- indium oxide (In2O3) (Ia-3, cubic), bixbyite structure, shear on (011) along [100], other stress components relaxed: RPBE (remark: the same calculation in r2SCAN missed its lab check; earlier instabilities weren't tested) ideal shear strength (first maximum of the true stress) 8.65 GPa
- AlH(acac)* → AlH* + acac* on Pt(111), acac: acetylacetonate: harmonic transition-state theory on rev-vdW-DF2 (remark: this method missed its lab check on barriers; DFT didn't follow the whole path) base-10 logarithm of the per-site reverse rate constant in s⁻¹ at 300 °C and unit coverages 12.1